formula; symmetry; case; method; remark; result
C-type Y2O3; -; zirconium atom occupying an yttrium lattice site next to a silicon atom occupying an yttrium lattice site, lowest-energy structure taken separately for each charge; HSE06; "its two charges lie on unlike sites or axes; not checked against measurements"; "acceptor ionization energy (1−/0) 5.12 eV; pressure dependence of the (0/-1) level above EV, d(ET − EV)/dP 56 meV/GPa; d(EC − ET)/dp, 0/-1 level -27 meV/GPa"
HfZrO4; Pc; F on O's site next to F on O's site, polar orthorhombic phase, Hf and Zr in alternate (001) planes, charge +1, spin 1/2, on the O site with 1 Hf and 2 Zr at a mean 2.11 Å and the O site with 2 Hf and 1 Zr at a mean 2.11 Å, about C1 symmetry, nucleus: O with 2 Hf at 2.02 to 2.15 Å and 1 Zr at 2.14 Å, 3.52 Å from the atom with the most spin; HSE06; this charge is never the stable one; net p-electron spin within the atom's projector augmented-wave sphere 0.010 electrons
an O vacancy with added H near the interface of orthorhombic Hf0.5Zr0.5O2(100) on amorphous SiO2; -; 1.8 Å into the orthorhombic Hf0.5Zr0.5O2 from interface 2; TASK; "one site in one model; shallow levels aren't counted; the passivant doesn't stay bonded at the defect; its depth differs with its charge"; "lowest-energy charge state with the Fermi level at the valence-band maximum of orthorhombic Hf0.5Zr0.5O2 3 e; stable charge state with the Fermi level at the CBM of orthorhombic Hf0.5Zr0.5O2 -1 e"
substitutional Ti on the Ni site in amorphous Ni55W45; -; averaged over sites; r2SCAN; "not checked against measurements; a learned potential made the glass; only 1 site gave a value; sites were chosen for an easy hop of the host's atom"; migration barrier into a neighboring Ni vacancy 0.07 eV
free pair of neutral rhenium and thallium atoms; -; ΔE = E_pair − ΣE_atom, lowest electronic state identified; scalar-relativistic r²SCAN; not checked against measurements; "two-body interaction energy at 1 Å separation 345.3 eV; two-body interaction energy at 1.1 Å separation 220.0 eV"
hydroxylated hexagonal La2O3(0001) surface at a coverage of 10.0 OH nm⁻²; -; Hf atom (bonded to 4 Cl, and to 2 O of the surface) of intact adsorbed HfCl4, surface coverage 0.83 nm⁻²; r²SCAN ΔSCF on r²SCAN+rVV10 geometries; "not checked against measurements; one of several forms of this termination; the surface is metastable, as it has a lower form; a bond of the surface opens; a little less sure, as it converged slowly; less sure for a transition metal in a compound"; "Hf 4f7/2 core-level shift with respect to Hf bound to 4 Cl atoms in gaseous HfCl4 -3.98 eV; final-state contribution to the Hf 4f7/2 core-level shift relative to Hf bonded to 4 Cl in gas-phase HfCl4 -1.21 eV"
Si(111):H (one H per top-layer Si); -; reaction Si-H* + Ta(NMe2)5 → Si-Ta(NMe2)4* + HNMe2 (ligand exchange on a hydrogen-ended surface), in-plane supercell area of 1.15 nm²; RPBE//r²SCAN+rVV10; not checked against measurements; "adsorption energy E_ads of the reactant (negative = exothermic) 0.46 eV; reaction energy with reactants and products at infinite separation 1.37 eV; overall reaction energy at the most favourable site found (isolated reactants → isolated products) 1.32 eV; E(adsorbed products before desorption) − E(separated reactants) 1.51 eV; desorption energy of the gas-phase product -0.14 eV"
the reaction Al(CH3)* + H* → Al* + CH4* on Al-terminated NiAl(100); -; -; optB88-vdW//rev-vdW-DF2; the same calculation in rev-vdW-DF2 missed its lab check; activation barrier with respect to the separately adsorbed reactants 2.03 eV
an As dangling bond (backed by one As, one Ga and one In) near the interface of Al2O3 on As-terminated In0.5Ga0.5As(001); -; 1.4 Å into the In0.5Ga0.5As from interface 2, the lower As-terminated (001) face of In0.5Ga0.5As against Al2O3, total charge 0, reaction: As-H → H in one of that atom's back bonds; r²SCAN + harmonic transition-state theory; "one path at one site in one model; the bonds that change differ from those named; the reactants have a lower arrangement; only H's modes are counted; no tunnelling; not checked against measurements"; "ratio of forward rate constants for H and D, kf(H)/kf(D), at 125 °C 2.2; ratio of forward rate constants for H and D, kf(H)/kf(D), at 400 °C 1.7"
second transition state in the aqueous oxidation of the Si-As bond of SiH2(OH)-AsH2 (a cluster model of arsenic-doped silicon) by H2O2 with F⁻; -; "3 further explicit waters, etchant at 1 mol/L, its parts already together, multistep oxidation; at this point: Si-As breaks"; ωB97M-V/SMD//B3LYP-D4; -; "bond order (Wiberg) of the Si–As linkage to the departing fragment 0.27; charge of the central Si in Knizia's intrinsic atomic orbital scheme 1.35 e; net atomic charge of the leaving As from IAO population analysis -0.56 e"
wurtzite AlN; -; osmium atom occupying an aluminum lattice site, charge +3, spin 1, about C3v symmetry, nucleus: Os with 4 N at 1.86 to 1.90 Å, part of the defect and with the most spin; PBEsol on HSE06 geometries; "transition-metal guests' couplings missed their lab check; much of the isotropic part may be the PAW potential's error; the PAW potential made test molecules' isotropic parts too large; the orbital term is left out, and may be large; the isotropic part lacks core polarization"; isotropic hyperfine interaction constant for the osmium-189 nucleus -159 MHz
wurtzite ZnO; -; technetium atom occupying a zinc lattice site, total spin moment of 2 μB in the +3 charge state and 1 μB in the +2 charge state; HSE06; "the spin is unsure; such energies were too low in their lab check"; "vertical photoluminescence energy for electron capture at charge +3 0.36 eV; vertical excitation energy from the defect level to the CBM, initial charge state +2 2.07 eV; Eem for hole capture at q = +2 (vertical, if radiative) 0.48 eV; vertical photoionisation energy for hole release from charge state +3 2.18 eV"
zinc-blende GaAs; F-43m; vacancy of As next to interstitial H, net spin 1 μB at charge -1 and 0 μB at charge -2; HISS; "one charge is never the lowest (negative U); the same atoms are lower as another defect; such values missed their lab check"; relaxation energy in charge state -2, from the equilibrium geometry of charge state -1 0.84 eV
interstitially incorporated Ir in amorphous GeS2; -; averaged over the lowest-energy site in each cell; r²SCAN+rVV10 on r²SCAN geometries; "not checked against measurements; a learned potential made the glass; the guest binds to a flaw of the glass in some cells; charge or spin leaves the guest in some cells; a charge between them is left out, as it didn't stay on the guest; inside a band"; transition level (1+/3+) above Ev -0.48 eV
interstitial H in amorphous In-Si oxide (In:Si = 14:1); -; 152-atom sample no. 1, Fermi level at the conduction band minimum, against ½H2; HSE06 (relaxed in HSE06); "a learned potential made the glass; not checked against measurements"; "formation energy of the energetically most favourable site, charge +1 -1.42 eV; minimum E_form over sites (q = -1, non-hydride structures omitted at q = -1) 0.95 eV; defect formation energy at the lowest-energy site (q = -1, OH beside two trapped electrons) 0.99 eV"
water-solvated [Ge(C4H5O5)(OH)3] complex; -; "tetrahedral, singlet, ligand bound by 1 alcohol O, protonated at carboxyl O ×2; ligand, in any protonation state: L-malate"; ωB97M-V/SMD//B3LYP-D4 with no outer waters; -; "ε_HOMO -10.864 eV; energy of the lowest unoccupied molecular orbital (which may be diffuse) 0.632 eV; implicit solvation energy -135.5 kJ/mol; molecular dipole moment 13.38 D"
bond-breaking step N2O* → NO* + nitrogen adatom on iridium (111) with a preadsorbed CO density of 7.8 nm⁻²; -; in-plane cell area 1.03 nm²; rev-vdW-DF2; "this method missed its lab check on clean surfaces' barriers; the barrier may be too high, as the path starts above the reactants' lowest state; the layer rearranges into a higher form than its reference, and a lower one may exist"; "activation barrier for the back reaction starting from separately adsorbed products 1.54 eV; transition-state energy referenced to the vapor-phase reactant 0.41 eV; coverage-induced shift of the transition-state energy from its clean-surface value, both relative to the gas phase 0.66 eV"
zinc-blende GaP; -; interstitial hydrogen atom next to a cadmium atom occupying a gallium lattice site, charge 0, atom: Cd with 1 H at 1.99 Å and 3 P at 2.44 Å, part of the defect; r2SCAN; -; Cd Bader charge q (ground state) 0.57 e
beta-Si3N4; -; aluminum atom occupying a silicon lattice site, charge 0, 1 unpaired e⁻, defect conc. 1E20/cm³; HSE06 (partly with r²SCAN force constants) + T-matrix and Boltzmann transport; "the same calculation in r2SCAN missed its lab check; leaves out scattering by the defect's spin or reorientation; this method makes the pure crystal's conductivity far too high"; "⟨τph-def⁻¹⟩ at 2 THz (mass difference only) 0.00020 ns⁻¹; ⟨τph-def⁻¹⟩ at 3 THz (mass difference only) 0.0014 ns⁻¹; ⟨τph-def⁻¹⟩ at 4 THz (mass difference only) 0.0034 ns⁻¹; ⟨τph-def⁻¹⟩ at 6 THz (mass difference only) 0.023 ns⁻¹; ⟨τph-def⁻¹⟩ at 8 THz (mass difference only) 0.086 ns⁻¹; ⟨τph-def⁻¹⟩ at 12 THz (mass difference only) 0.12 ns⁻¹"
NiSi2; Fm-3m; O trapped at a vacancy of Ni; PBEsol on rescaled r²SCAN geometries; not checked against measurements; "base-10 logarithm of the number of vacancies per host atom needed to bind half of the oxygen atoms at 100 °C -14.6; base-10 logarithm of the number of vacancies per host atom needed to bind half of the oxygen atoms at 400 °C -8.4; base-10 logarithm of the number of vacancies per host atom needed to bind half of the oxygen atoms at 800 °C -5.5"
CuAu-I ordered GaInAs2; -; tantalum atom occupying a gallium lattice site, chemically ordered alloy, most stable configuration at every charge state; HSE06; not checked against measurements; "CTL (+2/+1) referenced to the valence band edge, cell volume changed hydrostatically by -1.5% 0.124 eV; CTL (+2/+1) referenced to the valence band edge, cell volume changed hydrostatically by +1.5% 0.171 eV; (+2/+1) charge transition level above the VBM at -2% biaxial strain in the (001) plane 0.079 eV; (+2/+1) charge transition level above the VBM at +2% biaxial strain in the (001) plane 0.184 eV; transition level above the valence band top at -1% strain under uniaxial stress along [100] of the tetragonal cell, +2/+1 0.093 eV; transition level above the valence band top at +1% strain under uniaxial stress along [100] of the tetragonal cell, +2/+1 0.130 eV"
the reaction Pt(CH3)2(cod)(g) + (CH3)3CNH2(g) → Pt(s) + CH3C(CH2)NH2(g) + 11/2 C2H4(g); -; cod: 1,5-cyclooctadiene; ωB97M-V with measured sublimation enthalpies; this method missed its lab check; ΔHr at 298 K 2.76 eV
SrO-ended tetragonal SrTiO3(001) after HBr adsorption at 5.0 per nm² on the bare surface; -; surface area of 1.21 nm² per cell; r²SCAN+rVV10; "a rebuilt layer, which a real surface needn't reach; from a provisional projection"; "initial mean ICOHP of intact Sr–O backbonds, surface Sr later bonded to 1 added Br -0.63 eV; ICOHP_avg,after of retained Sr–O back bonds for surface Sr coordinated by 1 added Br -0.61 eV"
Ru; P63/mmc, #194; F-H complex (off-center substitutional F at the Ru site, interstitial H), 96 atoms in the defect-free supercell; r2SCAN; "not checked against measurements; may include binding to the vacancy beside F; the interaction reaches far, so further shells and periodic images may matter; only an order of magnitude, with no vibrational entropy"; "common logarithm of the equilibrium pair formation constant at 100 °C (pairs over the product of unbound solutes, each normalised per host atom, at infinite dilution) 7.1; common logarithm of the equilibrium pair formation constant at 400 °C (pairs over the product of unbound solutes, each normalised per host atom, at infinite dilution) 4.2"
amorphous ternary oxide containing gallium and zinc in a mole ratio of 5 to 1; -; "O atom (bonded to 2 Ga and 1 Zn; 3.28 Å from the defect) at an O vacancy (charge 0; the missing O was bonded to 3 Ga; nearest metals Ga at 1.4 Å, Ga at 1.6 Å, Ga at 2.6 Å, Ga at 3.3 Å and Ga at 3.3 Å)"; HSE06 on r²SCAN geometries; "such values missed their lab check; a learned potential made the glass; includes a lasting rearrangement of the glass"; ¹⁷O NMR quadrupolar coupling parameter C_Q 5.50 MHz
gas-phase reaction WF5I + HI → WF4I2 + HF; -; -; PBE0-D3(BJ)//ωB97X-D3(BJ); the same calculation in ωB97M-V missed its lab check on transition metals' reaction enthalpies; ΔHr(T = 298 K) 28.1 kJ/mol
theta-Al2O3; -; fluorine atom occupying an oxygen lattice site next to a fluorine atom occupying an oxygen lattice site, charge +1, spin 1/2, on the O site with 3 Al at a mean 1.83 Å and the O site with 3 Al at a mean 1.79 Å, about C1 symmetry, nucleus: O with 3 Al at 1.75 to 1.86 Å, 3.39 Å from the atom with the most spin; HSE06; this charge is never the stable one; net p-electron spin within the atom's projector augmented-wave sphere 0.030 electrons
protolysis reaction Ga(CH3)3(g) + (CH3)2NNH2(g) → Ga(CH3N(CH3)NH)(CH3)2(g) + CH4(g); -; -; transition-state theory with Eckart tunneling on r²SCAN-D4//ωB97X-D3(BJ); the same calculation in ωB97M-V missed its lab check on rates; "log₁₀ of the second-order rate constant (cm³ molecule⁻¹ s⁻¹) in the infinite-pressure limit at 100 °C -20.2; log₁₀ of the second-order rate constant (cm³ molecule⁻¹ s⁻¹) in the infinite-pressure limit at 200 °C -19.2; log₁₀ of the second-order rate constant (cm³ molecule⁻¹ s⁻¹) in the infinite-pressure limit at 300 °C -18.5; log₁₀ of the second-order rate constant (cm³ molecule⁻¹ s⁻¹) in the infinite-pressure limit at 400 °C -17.9"
near-interface O vacancy in Al2SiO5/GaN(0001); -; 3.0 Å into the amorphous Al2SiO5 from interface 1, the Ga face, (0001), of GaN against Al2SiO5, at a site bonded to 1 Al + 1 Si, Fermi level at the VBM of GaN, against O2 molecules; HISS; "one site in one model; not checked against measurements"; "E_form(q = +1) 4.16 eV; E_form(q = 0) 6.02 eV"
(001) surface of monoclinic ZrO2, hydroxylated with 7.5 bridging OH per nm²; -; "reaction O-AlMeCl* + H2O → O-AlCl(OH)* + CH4 (co-reactant's ligand exchange; following O-H* + AlMe2Cl → O-AlMeCl* + CH4; the grafted Al is bonded to two O and one OH of the surface), in-plane supercell area of 1.07 nm²"; r²SCAN+rVV10; not checked against measurements; "adsorption energy E_ads of the reactant (negative = exothermic) -1.06 eV; reaction energy with reactants and products at infinite separation -1.62 eV; overall reaction energy at the most favourable site found (isolated reactants → isolated products) -1.99 eV; E(adsorbed products before desorption) − E(separated reactants) -1.89 eV; desorption energy of the gas-phase product 0.27 eV"
a-In–Ga–Zn–O with cation ratio In:Ga:Zn = 3:2:1; -; "O atom (bonded to 2 In and 2 Ga; 3.05 Å from the defect) at an O vacancy (charge 0; the missing O was bonded to 1 In, 2 Ga and 1 Zn; nearest metals In at 1.6 Å, Ga at 1.6 Å, Ga at 2.7 Å, Zn at 3.1 Å and Ga at 3.2 Å)"; r2SCAN; "not checked against measurements; a learned potential made the glass; the structure isn't a minimum in HSE06; with the core hole its sign may differ"; "ΔEB(O 1s, initial state) with respect to the pristine-film O average 0.22 eV; initial-state ΔBE(O 1s) vs. the same atom without the defect -0.22 eV"
bare germanium (001) wafer surface, 2×1 reconstructed; -; reaction InCH3(g) → InCH3* (adsorption of a growth species), A = 2.56 nm² per surface cell; r²SCAN+rVV10; not checked against measurements; adsorption energy (negative values indicate binding) -2.10 eV